Calculated properties

A Cl atom (bonded to Hf of the surface) of reacted HCl (split into Cl (on Hf) and H (on O)) on bare a-HfO<sub>2</sub> (areal coverage of 0.84 per square nanometer) was studied in r2SCAN ΔSCF on r2SCAN+rVV10 geometries (remark: its lab check passed, but had no case like this; one small patch, and a learned potential made the glass; other products may be lower), where its core-level Cl 2p3/2 binding energy (from the vacuum level of the adsorbate-free surface, calibrated to one measured line) equals 203.60 eV.
Within r2SCAN with semicore states, an O atom (bonded to 1 In and 2 Ga at 1.86 to 2.18 Å) in amorphous In-Ga-Zn-O (In:Ga:Zn = 1:4:1) (undefected host, quenched structure no. 3) (remark: such values missed their lab check; a learned potential made the glass) is found to have a quadrupole coupling C_Q of ¹⁷O of 4.57 MHz.
Within PBEsol on r2SCAN geometries, Mo migration by the vacancy mechanism in HfC (space group Fm-3m) (on Hf's site, paired with a vacancy of Hf, rich limits set by the pure elements or spontaneous vacancies, ignoring other compounds) (remark: the same calculation in r2SCAN missed its lab check; a lower path may be missing; diffusion in real samples may be far faster) is found to have an activation energy of diffusion with equilibrium vacancies (Hf-rich) of 13.32 eV and an activation energy of diffusion with equilibrium vacancies (C-rich) of 12.10 eV.
Within r2SCAN+rVV10, the reaction Si-O + NH3 → Si-NH2 + H-O of one molecule with one Si-O bond in amorphous SiOₓ with x = 1.5 (modelled as Si44O66) (at one 1.63 Å bond picked as typical, with the attacked Si bonded to 4 O, and the leaving O to 2 Si at an angle of 156° to the bond, in the product) (remark: the glass is a bond-switching model) is found to have a distance from the attacked Si to the leaving O of 3.43 Å, a distance from the attacked Si to the molecule's N of 1.72 Å, a distance from the molecule's N to the transferred H of 1.65 Å and a distance from the leaving O to the transferred H of 1.00 Å.
Silicon substituting for yttrium neighboring silicon substituting for yttrium (SiY–SiY) in cubic Y<sub>2</sub>O<sub>3</sub> (charge +1, spin 1/2, on the Y site with 6 O at a mean 2.28 Å and the Y site with 6 O at a mean 2.28 Å, about C1 symmetry, nucleus: Y with 6 O at 2.25 to 2.81 Å, 3.82 Å from the atom with the most spin) was studied in HSE06 (remark: hardly checked against measurements for such a metal; this charge is never the stable one; the orbital term is left out, and may be large; the isotropic part lacks core polarization), where its isotropic ⁸⁹Y hyperfine coupling a equals -65.7 MHz and its axial ⁸⁹Y hyperfine coupling b (A∥ = a + 2b) equals -5.26 MHz.
Silver substituting for aluminum (AgAl) in Ga<sub>7</sub>AlAs<sub>8</sub> (space group F-43m) (ordered alloy) was studied in HSE06 (remark: may be too deep), where its zero phonon line (electron capture at charge -1) equals 0.62 eV, its relaxation energy (electron capture at charge -1) equals 0.10 eV, its mean phonon energy (electron capture at charge -1) equals 25 meV, its lower bound on the Huang Rhys factor (electron capture at charge -1) equals 3.9, its classical barrier to nonradiative capture (electron capture at charge -1) equals 0.69 eV and its emission peak if radiative (electron capture at charge -1) equals 0.52 eV.
Within r2SCAN, Fe_B substitutional defect at a 30° Shockley partial with B core in BAs (space group F-43m) (Burgers vector 1/6⟨112⟩, line along ⟨110⟩, glide plane (111), core structure: glide set, with its core atoms paired along the line, one defect per 13.5 Å of line) (remark: not checked against measurements; an electronic state is unsure) is found to have a transition level above the bulk valence band (+1/0, at the core) of 0.16 eV, a transition level above the bulk valence band (+1/0, in the bulk) of 0.34 eV, a transition level above the bulk valence band (0/-1, in the bulk) of 0.47 eV and a transition level above the bulk valence band (-1/-2, in the bulk) of 1.37 eV.
A C atom (bonded to 3 H and C; 4.3 Å above the adsorbate-free surface's top heavy atom; one of 2 alike) of intact adsorbed SiH3(NiPr2) on bare (0001) face of beta-Si<sub>3</sub>N<sub>4</sub> (areal coverage of 0.67 per square nanometer) was studied in HSE06 ΔSCF on r2SCAN+rVV10 geometries (remark: not checked against measurements; the surface is metastable, as it has a lower form; at best metastable, as a reacted form is lower), where its core-level C 1s binding-energy shift (relative to C bonded to 3 H and C in gaseous SiH3(NiPr2)) equals 0.90 eV.
A C atom (bonded to 2 H, N and C) of intact adsorbed HNEtMe on Ir(111) slab with a p(2×2) array of O adatoms in threefold fcc positions (¼ monolayer) (areal coverage of 0.98 per square nanometer) was studied in r2SCAN+rVV10, where its bond length C-H equals 1.09 Å, its bond length C-N equals 1.50 Å, its bond length C-C equals 1.52 Å and its height above the adsorbate-free surface's top heavy atom equals 1.8 Å.
O at a vacancy trap on the Ta sublattice of Ta<sub>5</sub>N<sub>6</sub> (space group P6<sub>3</sub>/mcm) (energetically most favorable Ta site, O adjacent to 2 Ta and 4 N) was studied in r2SCAN (remark: the real crystal is probably full of vacancies, unlike this ideal one), where its Bader charge of O equals -1.04 e and its Bader volume of O equals 10.4 Å³.
P on Si's site next to a vacancy of C in 3C-SiC (space group F-43m) (3C polytype, charge 0, spin 1/2, about Cs symmetry) was studied in DD-PBE0 on HSE06 geometries, where its net spin on all the C atoms equals 0.27 electrons, its net spin on all the P atoms equals 0.01 electrons and its net spin on all the Si atoms equals 0.71 electrons.
An O atom (bonded to 3 In and 1 Zn; 3.41 Å from the defect) at an O vacancy holding one H (charge +1; as H on metal; the missing O was bonded to 4 Zn; nearest metals Zn at 1.9 Å, Zn at 1.9 Å, Zn at 2.0 Å, Zn at 2.5 Å and Zn at 3.5 Å) in amorphous In-Zn oxide (In:Zn = 1:2) was studied in HSE06 on r2SCAN geometries (remark: such values missed their lab check; a learned potential made the glass; the sign means little, as η is near 1), where its quadrupole coupling C_Q of ¹⁷O equals -1.87 MHz.
extra O atom at an interstitial site near the amorphous Al<sub>2</sub>O<sub>3</sub>/amorphous SiO<sub>2</sub> interface (distance to interface 2 = 5.5 Å, in a-Al<sub>2</sub>O<sub>3</sub>, CN(O) = 1 at q = +2, CN(Al) = 2 at q = -2) was studied in HSE06 (remark: one site in one model; this method missed its lab check), where its isotropic O-17 hyperfine coupling of the atom with the most spin (charge state +2) equals -41.9 MHz.
Within DD-PBE0 on HSE06 geometries, interstitial Fe in zinc-blende GaAs (space group F-43m) (charge +2, spin 2, about C3v symmetry, nucleus: Ga with 4 As at 2.44 to 2.51 Å, 5.12 Å from the atom with the most spin) (remark: the isotropic part lacks core polarization) is found to have an isotropic ⁶⁹Ga hyperfine coupling a of -14.1 MHz and an axial ⁶⁹Ga hyperfine coupling b (A∥ = a + 2b) of -0.28 MHz.
ZrO<sub>2</sub>:Zn,Mo (6.25 and 6.25 cat%, respectively) in the monoclinic P21/c phase (zero stress, one Zr<sub>28</sub>Zn<sub>2</sub>Mo<sub>2</sub>O<sub>64</sub> special quasirandom structure (SQS)) was studied in PBEsol (remark: not checked against measurements), where its mean optical permittivity equals 5.58.
Within HSE06, oxygen substituting for nitrogen neighboring titanium substituting for aluminum (ON–TiAl) in wurtzite AlN (space group P6<sub>3</sub>mc) (charge +1, spin 1/2, about Cs symmetry, nucleus: Ti with 3 N at 1.94 to 2.07 Å and 1 O at 2.10 Å, part of the defect and with the most spin) is found to have a net spin on the atom (in its Voronoi cell) of 0.888 electrons, a net s spin on the atom (in its PAW sphere) of 0.007 electrons, a net p spin on the atom (in its PAW sphere) of 0.006 electrons and a net d spin on the atom (in its PAW sphere) of 0.837 electrons.
S on O's site next to Sn on Si's site in α-quartz SiO2 (space group P3221) (net spin 0 μB at charge +2 and 1 μB at charge +1, in a metastable form at charge +1) was studied in DD-r2SCAN (remark: it has rearranged away from the named sites; one charge is never the lowest (negative U)), where its mass-weighted displacement ΔQ between the charge states (+2/+1) equals 9.05 amu^½ Å and its largest displacement of an atom between the charge states (+2/+1) equals 0.79 Å.
Tantalum substituting for hafnium neighboring an interstitial hydrogen atom (Ta<sub>Hf</sub>–H<sub>i</sub>) in HfZrO<sub>4</sub> (space group Pc) (chemically ordered alloy, most stable configuration at every charge state) was studied in HSE06 (remark: not checked against measurements), where its relaxation volume (charge -1, Fermi level at the valence band top) equals 1.8 Å³ and its relaxation volume (charge -1, Fermi level at the conduction band bottom) equals 0.0 Å³.
Aluminum substituting for zirconium neighboring an oxygen vacancy (AlZr–VO) in monoclinic ZrO<sub>2</sub> (space group P2<sub>1</sub>/c) (charge +2, spin 1/2, on the O site with 3 Zr at a mean 2.09 Å, about C1 symmetry, nucleus: O with 3 Zr at 2.07 to 2.16 Å, 2.76 Å from the atom with the most spin) was studied in HSE06, where its principal ¹⁷O hyperfine value (smallest in size) equals -2.50 MHz, its principal ¹⁷O hyperfine value (middle in size) equals -2.56 MHz, its principal ¹⁷O hyperfine value (largest in size) equals -13.1 MHz and its core-polarization part of the isotropic ¹⁷O hyperfine coupling equals 2.67 MHz.
an isolated Ag adatom at the A step of stepped Rh(111) (square microfacet) was studied in RPBE (remark: the same calculation in r2SCAN+rVV10 missed its lab check on metal adatoms), where its adsorption energy at the step's foot, from the free atom (negative if bound) equals -2.435 eV.
An ordered monolayer of the thiol C6H6S (R-SH → RS* + ½ H2, R = phenyl) on bare Nb(110) was studied in r2SCAN+rVV10 on rev-vdW-DF2 geometries (remark: not checked against measurements; a small difference, which magnifies errors; at one density or more, a ring has leant over, and binds through its carbons), where its reaction energy per added molecule (on going from 3.72 to 4.34 per nm², negative if favourable) equals -1.2 eV.
A Ga atom (bonded to 5 O; 3.51 Å from the defect) at an O vacancy holding one H (charge -1; as H on metal; the missing O was bonded to 2 Ga and 1 Zn; nearest metals Ga at 1.6 Å, Zn at 1.8 Å, Ga at 3.1 Å, Zn at 3.4 Å and Ga at 3.5 Å) in amorphous ternary oxide containing gallium and zinc in a mole ratio of 2 to 1 was studied in LAK on r2SCAN geometries (remark: such values missed their lab check; a learned potential made the glass; metals trap two of the electrons), where its quadrupole coupling C_Q of ⁷¹Ga equals -14.9 MHz.
gaseous BMe2(OPh) (name: dimethyl(phenoxy)borane) was studied in r2SCAN-D4//ωB97X-D3(BJ) (remark: not checked against measurements), where its vertical ionization energy equals 8.56 eV and its adiabatic ionization energy equals 8.08 eV.
the surface reaction HCOOH* → HCO* + OH* on Mo(110) precovered with 2.3 (Cp)/nm² (A = 1.75 nm²) was studied in r2SCAN+rVV10//rev-vdW-DF2 (remark: the same calculation in rev-vdW-DF2 missed its lab check on clean surfaces' barriers; any barrier to entering the layer is left out), where its energy of the transition state relative to the gas-phase reactant equals -1.70 eV.